DFT results

Compound  System  Theory  Remark  Result
Si(110) surface with each topmost Si atom bonded to one H atom  etch step (*Si)SiF3 + HF(g) + NH3(g) → *SiH + NH3(g) + SiF4(g) (HF breaking the last Si-Si back bond, with NH3 as the proton's relay; once the site has reacted with 2 HF), 1.25 nm² surface cell  HSE06-D3(BJ)//r2SCAN+rVV10 with a ωB97M-V cluster correction  r2SCAN+rVV10 missed its lab check on barriers  activation barrier (from an intermediate) 0.45 eV; ΔE‡ measured from the separated reactants -0.32 eV; largest forward energy span between any two states of the reaction profile, including desorption 0.51 eV
H-precovered Si0.5Ge0.5(001)-(2×1), reaction site excepted, under −2.0% epitaxial strain to match Si  reaction Ge2H6(g) → GeH3* + GeH3* (dissociative adsorption; GeH3 goes to the Si atom and GeH3 to the Ge atom) at the two atoms of one dimer (bare Si and bare Ge), 2.36 nm² surface cell  HSE06-D3(BJ)//r2SCAN+rVV10  r2SCAN+rVV10 missed its lab check on barriers; a lower path may exist; one random arrangement of the alloy  activation energy with respect to the adsorbed reactant 0.90 eV; apparent barrier referenced to separated reactants 0.07 eV; maximum uphill energy along the reaction pathway, from any state to any later one 0.90 eV
hydroxylated α-cristobalite SiO2(101) with 4.9 single silanols per nm²  reaction O-HfCl3* + Me2NNH2 → O-HfCl2(NHNMe2)* + HCl (co-reactant's ligand exchange; following O-H* + HfCl4 → O-HfCl3* + HCl; the grafted Hf is bonded to one O and one OH of the surface), 1.63 nm² surface cell  RPBE//r2SCAN+rVV10  r2SCAN+rVV10 missed its lab check on barriers; a barrierless path may exist; a lower path may exist; the saddle may be that of another motion  activation energy with respect to the adsorbed reactant 0.88 eV; apparent barrier referenced to separated reactants 0.73 eV; reverse barrier height with respect to an intermediate 0.65 eV; maximum uphill energy along the full pathway through desorption, from any state to any later one 0.88 eV
amorphous Si3N4 with 4.3 NH2 and 4.3 NH per nm²  reaction C2H2N3* + H2 → triazole + H* at a full inhibitor layer of 1,2,4-triazole (bound by triazole + NH2* → C2H2N3* + NH3; 3.4 per nm²), 1.16 nm² cell  r2SCAN+rVV10  this method missed its lab check on layers' densities and losses; its edge-sharing tetrahedra may be unusually reactive; one patch of a glass that a learned potential made; the slab has a lower form  energy barrier with respect to the adsorbed state 3.15 eV; transition-state energy referenced to the reactants at infinite separation 3.04 eV; reaction energy between isolated reactants and isolated products 0.89 eV
amorphous HfO2 with 6.7 OH per nm²  reaction O-H* + Ru(C6H6)(chd) → O-Ru(C6H6)(chd·H)* (Ru(C6H6)(chd) = (benzene)(1,3-cyclohexadiene)ruthenium), 1.19 nm² cell  rev-vdW-DF2//r2SCAN+rVV10  r2SCAN+rVV10 missed its lab check on barriers; a lower path may exist; one patch of a glass that a learned potential made  energy barrier with respect to the adsorbed state 1.17 eV; transition-state energy referenced to the reactants at infinite separation 0.15 eV